Computed values

According to HSE06 hybrid DFT, Ta<sub>7</sub>Pt [I4/mmm] (remark: without LO-TO splitting) has a maximum zone-center phonon frequency (no LO-TO splitting) of 194 cm⁻¹. At the HSE06 hybrid DFT level, NbPt2 [Immm] (+0.8% biaxial strain in the (001) plane) (remark: without LO-TO splitting) shows a maximum zone-center phonon frequency (no LO-TO splitting) of 192 cm⁻¹. According to r²SCAN+D3(BJ)-ATM, ordered Cs<sub>1.5</sub>Li<sub>1.5</sub>P [R-3m] (remark: without LO-TO splitting) has a maximum zone-center phonon frequency (no LO-TO splitting) of 538 cm⁻¹. At the r2SCAN meta-GGA level, BaCu<sub>2</sub>GeS<sub>4</sub> [P3<sub>1</sub>21] (remark: without LO-TO splitting) shows a maximum zone-center phonon frequency (no LO-TO splitting) of 389 cm⁻¹. At the HSE06 hybrid DFT level, TiAl3-type TaNi<sub>3</sub> ((001) in-plane biaxial strain of -1.2%) (remark: without LO-TO splitting) shows a maximum zone-center phonon frequency (no LO-TO splitting) of 272 cm⁻¹. According to r2SCAN meta-GGA, Ga4SnBi2Se [I-42m] (on the lattice of Ga4SnSb2Se) (remark: without LO-TO splitting) has a maximum zone-center phonon frequency (no LO-TO splitting) of 230 cm⁻¹. According to CHGNet 0.3.0 (machine-learned potential), B<sub>2</sub>Al<sub>4</sub>P<sub>5</sub>As [P3m1] ((0001) in-plane biaxial strain of +1.5%) (remark: without LO-TO splitting) has a maximum zone-center phonon frequency (no LO-TO splitting) of 679 cm⁻¹. At the PET-OMat-S (machine-learned potential) level, Y<sub>2</sub>Pt<sub>2</sub>In [Immm] (remark: without LO-TO splitting) shows a maximum zone-center phonon frequency (no LO-TO splitting) of 176 cm⁻¹.